{"compound": "Ba2Sr3Au2", "space_group": "C2/m", "method": "r2SCAN meta-GGA", "EFG V_zz (Ba) [×10²¹ V/m²]": -5.96, "asymmetry parameter of the electric field gradient at Ba": 0.89, "magnitude of C_Q(Ba) [MHz]": 34.0, "highest ν_NQR(Ba) [MHz]": 19.1, "EFG V_zz (Au) [×10²¹ V/m²]": 9.42, "asymmetry parameter of the electric field gradient at Au": 0.62}
{"compound": "2H-WTe2", "system": "Te-on-W antisite (Te_W)", "method": "DD-RSH-CAM", "E(+/0) - E_VBM [eV]": 0.29, "E_CBM - E(+/0) [eV]": 0.90, "E(0/-) - E_VBM [eV]": 0.73, "E_CBM - E(0/-) [eV]": 0.47, "E(-/2-) - E_VBM [eV]": 0.86, "E_CBM - E(-/2-) [eV]": 0.33}
{"compound": "Fd-3m TiW(100) [bcc (100)] on Cmcm TiSi2(010)", "method": "r2SCAN+rVV10", "remark": "the work of separation and contact potential missed their lab checks", "work function of TiW minus that of TiSi2 [eV]": -1.06}
{"compound": "CrCo14Ni", "space_group": "P4/mmm", "method": "r2SCAN + spin-orbit coupling", "MAE density [MJ/m³]": 0.36, "E_MCA [meV per magnetic atom]": 0.025, "magnetocrystalline anisotropy field μ₀H_A [T]": 0.60, "hardness parameter κ": 0.45, "theoretical (BH)_max [kJ/m³]": 435}
{"compound": "Rh5Ir2Zn", "space_group": "I4/mmm", "system": "193Ir Mössbauer resonance", "method": "r2SCAN meta-GGA", "nuclear quadrupole splitting of Ir [mm/s]": 0.02}
{"compound": "Cs2Cu2PaS4", "space_group": "C2/m", "method": "r2SCAN+rVV10 shifted to the HSE06 gap", "optical absorption coefficient for vertical transitions at a wavelength of 589 nm [per μm]": 15}
{"compound": "Ba3Ca2Sb3", "space_group": "P6_3/mcm", "method": "r2SCAN+rVV10", "V/N [Å3/atom]": 37.2}
{"compound": "Heusler Ru2HfSn", "method": "MS2", "calculated smallest direct band-gap energy E_g,dir [eV]": 0.24}
{"compound": "VMoCoPt", "space_group": "Pmmm", "method": "r2SCAN meta-GGA", "paramagnetic Curie–Weiss temperature [K]": -146}
{"compound": "hexagonal Gd2O2S", "space_group": "P-3m1", "method": "r2SCAN + spin-orbit coupling", "MAE density [MJ/m³]": 0.018, "E_MCA [meV per magnetic atom]": 0.0047}
{"compound": "M-YNbO4", "system": "Nb self-interstitial (Nb_i)", "method": "r2SCAN with HSE06 band edges", "E(2+/+) - E_VBM [eV]": 3.53, "E_CBM - E(2+/+) [eV]": 1.71, "E(+/0) - E_VBM [eV]": 3.77, "E_CBM - E(+/0) [eV]": 1.47, "E(0/-) - E_VBM [eV]": 4.39, "E_CBM - E(0/-) [eV]": 0.84}
{"compound": "Cu3VTe3S", "space_group": "R3m", "system": "electrons", "method": "HSE06 + spin-orbit coupling", "Seebeck coefficient (1e+18 cm⁻³ doping, 300 K) [μV K⁻¹]": -666, "Seebeck coefficient (1e+19 cm⁻³ doping, 300 K) [μV K⁻¹]": -469, "Seebeck coefficient (1e+20 cm⁻³ doping, 300 K) [μV K⁻¹]": -279, "Seebeck coefficient (1e+21 cm⁻³ doping, 300 K) [μV K⁻¹]": -126}
{"compound": "Sc4TiAl3", "space_group": "P4/mmm", "method": "r2SCAN + spin-orbit coupling", "MAE density [MJ/m³]": -0.0001, "E_MCA [meV per magnetic atom]": -0.0001}
{"compound": "CsPtTeO6", "space_group": "P312", "method": "r2SCAN meta-GGA", "magnon energy bandwidth [meV]": 16}
{"compound": "CsAgOsCl6", "space_group": "C2", "method": "r2SCAN+rVV10", "EFG V_zz (Os) [×10²¹ V/m²]": 34.4, "asymmetry parameter of the electric field gradient at Os": 0.64, "magnitude of C_Q(Os) [MHz]": 716, "highest ν_NQR(Os) [MHz]": 382}
{"compound": "SrAu4In6", "space_group": "I-42m", "method": "r2SCAN meta-GGA", "magnitude of C_Q(Au) [MHz]": 140, "highest ν_NQR(Au) [MHz]": 76.3}